Calculated properties

ordered Ga0.6Al0.4As (space group Cm, #8), point defect Si_Ga (site 1 of 3), 1 out of 9 by WC (remark: doubtful: it includes the strain energy of another functional's geometry) -> ΔE_sub 1.23 eV
AgSb2AlTe5 (space group P3m1, #156), point defect Ge_Al, 1 out of 4 by r2SCAN+rVV10 -> ΔE_sub 0.68 eV
ordered LiBr0.75Cl0.25 (space group Pm-3m, #221), point defect Te_Br, 1 out of 12 by MACE-MPA-0 (machine-learned potential) -> ΔE_sub 3.01 eV
β-mercury(II) sulfide (space group F-43m, #216), point defect Se_S, 1 out of 16 by LDA -> ΔE_sub 0.17 eV
aphthitalite (K3NaS2O8), point defect Cs_K (20-fold site), 1 out of 9 by PET-OMat-S+D3(BJ) (machine-learned potential) -> ΔE_sub 0.54 eV
AuSn2In2 (space group C2), Li substituting for Au (site 1 of 2), 1 in 6 by GGA-PBEsol -> ΔE_sub 0.35 eV
Ag3Sb (space group Pmm2, #25), point defect Mg_Ag (site 3 of 3), 1 out of 24 by GGA-PBEsol -> ΔE_sub -0.64 eV
ordered W0.6Mo0.4 (space group I4/mmm, #139), point defect Cr_Mo, 1 out of 10 by GGA-PBEsol -> ΔE_sub 0.35 eV